Computed values

1. scission of surface-bound Al(CH3)3Br into surface-bound Al(CH3)2Br and CH3 on Mo(321): harmonic transition-state theory on optB88-vdW//rev-vdW-DF2 (remark: the same calculation in rev-vdW-DF2 missed its lab check on barriers; the saddle is mainly another motion than the bond's breaking) 200 °C forward rate constant, log10(k/s⁻¹) 10.3, 300 °C forward rate constant, log10(k/s⁻¹) 10.7, 400 °C forward rate constant, log10(k/s⁻¹) 11.0, log10 of the reverse rate constant in s⁻¹ at 300 °C, per site at unit coverages -0.6
2. CHCHCCHCH* + O* -> CHCHCCHC* + OH* on Ni (111): harmonic transition-state theory on rev-vdW-DF2 (remark: this method missed its lab check on barriers) lg(kf/s⁻¹) at 200 °C, site-normalised, unit coverages -1.5, lg(kf/s⁻¹) at 300 °C, site-normalised, unit coverages 1.1, lg(kf/s⁻¹) at 400 °C, site-normalised, unit coverages 3.0, log10 of the reverse rate constant in s⁻¹ at 300 °C, per site at unit coverages 3.8
3. loss of one F atom from adsorbed SiFI2 to the surface, forming SiI2* and F*, on Si-terminated WSi2(112) in the tetragonal phase: harmonic transition-state theory on optB88-vdW//rev-vdW-DF2 (remark: the same calculation in rev-vdW-DF2 missed its lab check on barriers; the surface itself rearranges) 200 °C forward rate constant, log10(k/s⁻¹) 3.9, 300 °C forward rate constant, log10(k/s⁻¹) 5.4, 400 °C forward rate constant, log10(k/s⁻¹) 6.5
4. loss of one Br atom from adsorbed SiBr2Cl to the surface, forming SiBrCl* and Br*, on Si-terminated MoSi2(112) in the tetragonal phase: harmonic transition-state theory on RPBE//rev-vdW-DF2 200 °C forward rate constant, log10(k/s⁻¹) 7.7, 300 °C forward rate constant, log10(k/s⁻¹) 8.5, 400 °C forward rate constant, log10(k/s⁻¹) 9.1, log10 of the reverse rate constant in s⁻¹ at 300 °C, per site at unit coverages 6.4